DFT results

[r²SCAN] β1-NiZn, wavelength: 633, thickness: 10: spectrally averaged (700–1350 nm) volume-normalised absorption of a small nanosphere in water = 5.4 μm² per μm³, ⟨ε2^inter⟩ (λ = 800–2500 nm) = 21.2
[GGA-PBEsol] V₂Pd [Fmmm], wavelength: 633, thickness: 10: spectrally averaged (700–1350 nm) volume-normalised absorption of a small nanosphere in water = 3.4 μm² per μm³, ⟨ε2^inter⟩ (λ = 800–2500 nm) = 54.9
[r²SCAN] CaIn₇Sn [P3m1]: spectrally averaged (700–1350 nm) volume-normalised absorption of a small nanosphere in water = 1.5 μm² per μm³, spectrally averaged (400–700 nm) volume-normalised absorption of a small nanosphere in water = 6.5 μm² per μm³
[r2SCAN+rVV10] LuRh₂In [Fm-3m]: spectrally averaged (700–1350 nm) volume-normalised absorption of a small nanosphere in water = 4.6 μm² per μm³, spectrally averaged (400–700 nm) volume-normalised absorption of a small nanosphere in water = 18.7 μm² per μm³
[GGA-PBE] ScCu₄Zn [F-43m], wavelength: 633, thickness: 10: spectrally averaged (700–1350 nm) volume-normalised absorption of a small nanosphere in water = 3.7 μm² per μm³, ⟨ε2^inter⟩ (λ = 800–2500 nm) = 45.3
[r²SCAN] Sc2ZrS4 [P4/mmm]: spectrally averaged (700–1350 nm) volume-normalised absorption of a small nanosphere in water = 24.3 μm² per μm³, spectrally averaged (400–700 nm) volume-normalised absorption of a small nanosphere in water = 13.1 μm² per μm³
[r²SCAN] NbRhSi [Pnma]: spectrally averaged (700–1350 nm) volume-normalised absorption of a small nanosphere in water = 3.1 μm² per μm³, spectrally averaged (400–700 nm) volume-normalised absorption of a small nanosphere in water = 11.4 μm² per μm³
[r²SCAN] RhTe₂ [Pa-3]: spectrally averaged (700–1350 nm) volume-normalised absorption of a small nanosphere in water = 7.0 μm² per μm³, spectrally averaged (400–700 nm) volume-normalised absorption of a small nanosphere in water = 9.5 μm² per μm³
[r²SCAN] BaRhSi₃ [I4mm]: spectrally averaged (700–1350 nm) volume-normalised absorption of a small nanosphere in water = 5.1 μm² per μm³, spectrally averaged (400–700 nm) volume-normalised absorption of a small nanosphere in water = 19.1 μm² per μm³
[GGA-PBEsol] YNi₂Zn₃ [P6/mmm], wavelength: 633, thickness: 10: spectrally averaged (700–1350 nm) volume-normalised absorption of a small nanosphere in water = 5.3 μm² per μm³, ⟨ε2^inter⟩ (λ = 800–2500 nm) = 27.1
[r²SCAN] Ti₂NbRe [Fm-3m]: spectrally averaged (700–1350 nm) volume-normalised absorption of a small nanosphere in water = 5.6 μm² per μm³, spectrally averaged (400–700 nm) volume-normalised absorption of a small nanosphere in water = 13.0 μm² per μm³
[r2SCAN+rVV10] MnP-type RhSb: spectrally averaged (700–1350 nm) volume-normalised absorption of a small nanosphere in water = 5.2 μm² per μm³, spectrally averaged (400–700 nm) volume-normalised absorption of a small nanosphere in water = 12.9 μm² per μm³